| formula | symmetry | theory | E_f [eV atom⁻¹] | measured |
|---|---|---|---|---|
| PrSi2 | I41/amd, #141 | r2SCAN | -0.6 | PrSi2 (phase not stated): formation enthalpy = -184.5 kJ/mol |
| Ca2RhSn2 | C2/m | r2SCAN | -0.7 | - |